DFT results

With GGA-PBEsol, we obtain for ScIr₂Al (Fm3̄m) (wavelength: 633, thickness: 10) an average 400–700 nm optical absorption per particle volume for a small spherical nanoparticle in water of 15.8 μm² per μm³, an average 700–1350 nm optical absorption per particle volume for a small spherical nanoparticle in water of 3.2 μm² per μm³ and a mean interband contribution to Im ε between 800 and 2500 nm of 44.6. Calculations on Ra2LaTaO6 (C2/m) with r²SCAN yield a density ρ of 8.60 g/cm³, a ΔE vs. competing phases of -46 meV per atom and a cohesive energy per atom of 6.51 eV atom⁻¹.